Within r2SCAN with independent particles and vdW-DF-cx's gap, where absorption reaches 1 per μm, β-GaS (remark: by direct transitions alone, 0.52 eV above the indirect gap) is found to have a photon energy at α = 1 × 10⁴ cm⁻¹ of 2.10 eV.
LaAuSb₂ (space group P4/nmm) was studied in r2SCAN, where its net magnetization equals 0.0 μB/atom.
Within r2SCAN, averaged at 300 K, Ca₃N₂ (space group C2/m) is found to have an average hole effective mass of 1.88 m₀.
Sr₂Pd₃P₃ (space group Immm) was studied in r2SCAN, where its current spin polarization (I_maj − I_min)/(I_maj + I_min) equals 0.0 %, its smallest unscreened plasma frequency for any polarisation direction equals 1.85 eV, its largest principal plasma frequency equals 3.70 eV, its ρλ equals 28.3 10⁻¹⁶ Ω m², its ρλ figure of merit along the optimum axis equals 21.0 10⁻¹⁶ Ω m² and its resistivity–mean free path product along the least favorable axis equals 68.3 10⁻¹⁶ Ω m².